According to r²SCAN+rVV10, NaLi₃PtO₄ (#1) has an energy relative to the Cm order with 58% unlike pairs of 72.65 meV/atom.

At the revTPSS level, Zn₃Hg₅Se₄Te₄ (#156) (ordered Cm structure with 50% unlike-atom pairs) (remark: doubtful: it includes the strain energy of another functional's geometry) shows an energy relative to the Cm order with 58% unlike pairs of -5.828 meV/atom.

According to HSE06 hybrid DFT, HgZnSe2 (Pm) (remark: doubtful: it includes the strain energy of another functional's geometry) has an energy relative to the Cm order with 58% unlike pairs of 3.358 meV/atom.